First-principles data

| Formula | Space group | System | Functional | Remark | Formation energy [eV] |
|---|---|---|---|---|---|
| Hf5Pt3 | I4/mcm | neutral Hf vacancy (15-fold site), 32-atom cell, Hf-rich | mBEEF | doubtful: it includes the strain energy of another functional's geometry | 2.85 |
| La2RhPtZn4 | Amm2 | V_La (q = 0) (17-fold site), vs. pure elements, 32 atoms/cell | vdW-DF2 | doubtful: it includes the strain energy of another functional's geometry | 1.77 |
| WTiC2 | Pmm2 | Ti_W (q = 0), vs. pure elements, 32 atoms/cell | optB88-vdW | doubtful: it includes the strain energy of another functional's geometry | -0.47 |
| CsVN2 | Fd-3m | Cs_i (q = 0), vs. pure elements, 32 atoms/cell | vdW-DF | doubtful: it includes the strain energy of another functional's geometry | 6.72 |